Calculated properties

diamond cubic Si in Fd-3m, interstitial Ru, charge +1, spin 1/2, about D2d symmetry, nucleus: Si with 4 Si at 2.35 to 2.36 Å, 4.53 Å from the atom with the most spin, mean of 4 alike by DD-PBE0 on HSE06 geometries -> net spin on the atom (in its Voronoi cell) 0.018 electrons
monoclinic HfO2, fluorine–carbon complex (F_i–C_O), charge 0, spin 1/2, on the O site with 3 Hf at a mean 2.08 Å, about C1 symmetry, nucleus: Hf with 7 O at 2.04 to 2.22 Å, 3.29 Å from the atom with the most spin by r²SCAN on HSE06 geometries (remark: a lower, rearranged state exists) -> net spin on the atom (in its Voronoi cell) 0.013 electrons
4H-SiC, iron interstitial (Fe_i), 4H polytype, charge +1, spin 3/2, about C3v symmetry, nucleus: Si with 4 C at 1.86 to 1.94 Å and 1 Fe at 2.48 Å, 2.48 Å from the atom with the most spin, mean of 3 alike by DD-PBE0 on HSE06 geometries -> net spin on the atom (in its Voronoi cell) 0.004 electrons
β-Si3N4, tantalum interstitial (Ta_i), charge +2, spin 3/2, about S6 symmetry, nucleus: Ta with 6 N at 2.37 Å, part of the defect and with the most spin by PBEsol on HSE06 geometries -> net spin on the atom (in its Voronoi cell) 2.119 electrons